First-principles data

DFT-PBEsol gives intermetallic Al5W (space group No. 182) (r2SCAN structure) a ρ₀λ product along a (constant mean free path approximation) of 22.7 ×10⁻¹⁶ Ω m², a c-axis ρ₀λ figure of merit in the constant-mean-free-path approximation of 29.8 ×10⁻¹⁶ Ω m² and a constant-mean-free-path ρλ (harmonic mean over the three principal axes) of 24.7 ×10⁻¹⁶ Ω m².
DFT (r2SCAN) gives intermetallic LiAg2Al (space group No. 225) (r2SCAN structure) a ρ₀λ figure of merit in the constant-mean-free-path approximation of 8.76 ×10⁻¹⁶ Ω m².
DFT (r2SCAN) gives dibarium nitride (Ba2N) (space group No. 166) (r2SCAN structure) (remark: without dispersion, so weakly bound layers or chains may lie too far apart) a ρ₀λ product along a (constant mean free path approximation) of 27.6 ×10⁻¹⁶ Ω m², a c-axis ρ₀λ figure of merit in the constant-mean-free-path approximation of 229 ×10⁻¹⁶ Ω m² and a constant-mean-free-path ρλ (harmonic mean over the three principal axes) of 39.1 ×10⁻¹⁶ Ω m².
r2SCAN + spin-orbit coupling predicts that tetragonal BaNi2As2 (space group No. 139) (r2SCAN structure) has a ρ₀λ product along a (constant mean free path approximation) of 8.99 ×10⁻¹⁶ Ω m², a c-axis ρ₀λ figure of merit in the constant-mean-free-path approximation of 30.1 ×10⁻¹⁶ Ω m² and a constant-mean-free-path ρλ (harmonic mean over the three principal axes) of 11.7 ×10⁻¹⁶ Ω m².
hybrid DFT (HSE06) gives ZrCuGeAs (space group P4/nmm) (r2SCAN structure) a ρ₀λ product along a (constant mean free path approximation) of 29.6 ×10⁻¹⁶ Ω m², a c-axis ρ₀λ figure of merit in the constant-mean-free-path approximation of 95.9 ×10⁻¹⁶ Ω m² and a constant-mean-free-path ρλ (harmonic mean over the three principal axes) of 38.5 ×10⁻¹⁶ Ω m².
hybrid DFT (HSE06) predicts that the vanadium boride V2B3 (space group No. 63) (remark: not checked against measurements) has a ρ₀λ product along a (constant mean free path approximation) of 10.3 ×10⁻¹⁶ Ω m², a resistivity–mean free path product for transport along b, constant-λ approximation of 13.1 ×10⁻¹⁶ Ω m², a c-axis ρ₀λ figure of merit in the constant-mean-free-path approximation of 8.49 ×10⁻¹⁶ Ω m² and a directionally averaged resistivity–mean free path product, constant-λ approximation of 10.3 ×10⁻¹⁶ Ω m².
DFT (r2SCAN) gives the zirconium phosphide Zr7P4 (space group No. 12) (r2SCAN structure, axes b < c < a) a constant-mean-free-path ρλ (harmonic mean over the three principal axes) of 29.8 ×10⁻¹⁶ Ω m².
DFT-PBEsol predicts that the lithium copper phosphide Li2CuP (space group No. 194) (r2SCAN structure) has a ρ₀λ product along a (constant mean free path approximation) of 30.8 ×10⁻¹⁶ Ω m², a c-axis ρ₀λ figure of merit in the constant-mean-free-path approximation of 101 ×10⁻¹⁶ Ω m² and a constant-mean-free-path ρλ (harmonic mean over the three principal axes) of 40.1 ×10⁻¹⁶ Ω m².
r2SCAN + spin-orbit coupling gives the lanthanum platinum silicide LaPt2Si2 (space group No. 129) (r2SCAN structure) a ρ₀λ product along a (constant mean free path approximation) of 10.7 ×10⁻¹⁶ Ω m², a c-axis ρ₀λ figure of merit in the constant-mean-free-path approximation of 50.7 ×10⁻¹⁶ Ω m² and a constant-mean-free-path ρλ (harmonic mean over the three principal axes) of 14.5 ×10⁻¹⁶ Ω m².
TASK gives 4H hexagonal elemental silver (remark: not checked against measurements) a ρ₀λ product along a (constant mean free path approximation) of 8.44 ×10⁻¹⁶ Ω m², a c-axis ρ₀λ figure of merit in the constant-mean-free-path approximation of 8.77 ×10⁻¹⁶ Ω m² and a directionally averaged resistivity–mean free path product, constant-λ approximation of 8.54 ×10⁻¹⁶ Ω m².
DFT (r2SCAN) predicts that intermetallic PdAl2 (space group No. 225) (remark: not checked against measurements) has a ρ₀λ figure of merit in the constant-mean-free-path approximation of 7.86 ×10⁻¹⁶ Ω m².
hybrid DFT (HSE06) predicts that YRuGa3 (space group Pm-3m) (r2SCAN structure) has a ρ₀λ figure of merit in the constant-mean-free-path approximation of 22.6 ×10⁻¹⁶ Ω m².
hybrid DFT (HSE06) gives PtPb2 (space group I4/mcm) (r2SCAN structure) a ρ₀λ product along a (constant mean free path approximation) of 11.7 ×10⁻¹⁶ Ω m², a c-axis ρ₀λ figure of merit in the constant-mean-free-path approximation of 18.7 ×10⁻¹⁶ Ω m² and a constant-mean-free-path ρλ (harmonic mean over the three principal axes) of 13.3 ×10⁻¹⁶ Ω m².
LAK gives the yttrium rhodium silicide YRh3Si2 (space group No. 74) (r2SCAN structure, axes c < a < b) a ρ₀λ product along a (constant mean free path approximation) of 21.3 ×10⁻¹⁶ Ω m², a resistivity–mean free path product for transport along b, constant-λ approximation of 62.0 ×10⁻¹⁶ Ω m², a c-axis ρ₀λ figure of merit in the constant-mean-free-path approximation of 63.7 ×10⁻¹⁶ Ω m² and a constant-mean-free-path ρλ (harmonic mean over the three principal axes) of 38.1 ×10⁻¹⁶ Ω m².
hybrid DFT (HSE06) predicts that intermetallic CaPtSn (space group No. 62) (r2SCAN structure, axes b < a < c) has a ρ₀λ product along a (constant mean free path approximation) of 32.8 ×10⁻¹⁶ Ω m², a resistivity–mean free path product for transport along b, constant-λ approximation of 17.2 ×10⁻¹⁶ Ω m², a c-axis ρ₀λ figure of merit in the constant-mean-free-path approximation of 17.9 ×10⁻¹⁶ Ω m² and a constant-mean-free-path ρλ (harmonic mean over the three principal axes) of 20.8 ×10⁻¹⁶ Ω m².
r2SCAN + spin-orbit coupling gives Chevrel-phase YMo6S8 (r2SCAN structure) a ρ₀λ product along a (constant mean free path approximation) of 106 ×10⁻¹⁶ Ω m², a c-axis ρ₀λ figure of merit in the constant-mean-free-path approximation of 23.0 ×10⁻¹⁶ Ω m² and a constant-mean-free-path ρλ (harmonic mean over the three principal axes) of 48.2 ×10⁻¹⁶ Ω m².